Calculations on rhombohedral CaLaAsSe (R3m) (at 600 K) with r2SCAN+rVV10 yield a κL along a in a single 100 nm grain of 2.9 W/m-K, a lattice thermal conductivity along the b axis within a single 100 nm grain of 2.9 W/m-K and an intragranular κ_lat along the c axis (grain size 100 nm) of 1.7 W/m-K.